Computed values

S on Si's site next to interstitial H in diamond cubic Si [Fd-3m] (charge +1, C3v symmetry) was studied in DFT-r2SCAN, where its H–Si bond length at the defect (64-site supercell, single k-point) equals 1.516 Å, its mean bond length d_S–Si from the defect S to its 3 nearest Si atoms (64-atom host supercell, 1×1×1 k-mesh) equals 2.329 Å and its net spin magnetic moment equals 0 μ_B.